Calculated properties

adsorbed CCCC on Ir(111) by rev-vdW-DF2 → shortest bond from adsorbate C to surface Ir 2.01 Å, longest C-C bond length within the adsorbate 1.39 Å